r²SCAN+rVV10 run on bare monoclinic HfO2(001), F atom (in C4F4; bonded to C; F-C 1.30 Å) of reacted hexafluorobutadiene (split into C4F4 (on Hf and O) and 2 × F (on Hf)), coverage 0.95 per nm² (remark: the surface is metastable, as it has a lower form; other products may be lower) finished: Δz above the uppermost heavy atom of the adsorbate-free surface = 2.1 Å